Simulation summary

An iridium dopant on an aluminum site in AlN (charge 0, spin 1, about C3v symmetry, nucleus: Al with 4 N at 1.85 to 1.89 Å, 3.16 Å from the atom with the most spin, mean of 6 alike) was studied in DD-PBE0 on HSE06 geometries, where its e²qQ/h of ²⁷Al equals -2.86 MHz and its net unpaired spin inside the atomic Voronoi polyhedron equals 0.019 electrons.